{"formula": "C6Ta3Ti2W", "sg": "P-3m1, no. 164", "case": "ε_[11-20] = -1%, uniaxial", "xc": "DFT-r2SCAN", "lattice parameter along the a axis [Å]": 3.114, "unit-cell parameter c [Å]": 15.27, "ρ [g/cm^3]": 11.66, "average distance from each atom to its closest neighbor [Å]": 2.186, "shortest Ti–X distance (X in the first shell) [Å]": 2.180, "distance from Ti to its farthest first-shell neighbor [Å]": 2.203}
{"formula": "epsilon-niobium mononitride", "sg": "P6_3/mmc, no. 194", "case": "under an applied pressure of 1.5 GPa", "xc": "DFT-r2SCAN", "lattice parameter along the a axis [Å]": 2.976, "unit-cell parameter c [Å]": 11.23, "ρ [g/cm^3]": 8.244, "average distance from each atom to its closest neighbor [Å]": 2.210, "shortest N–X distance (X in the first shell) [Å]": 2.201, "distance from N to its farthest first-shell neighbor [Å]": 2.237, "lab value": "NbN (fcc, Fm-3m) at ambient pressure: density = 8.47 g/cm³; NbN (ε, hexagonal, P63/mmc) at ambient pressure: a = 2.958, c = 11.272 Å"}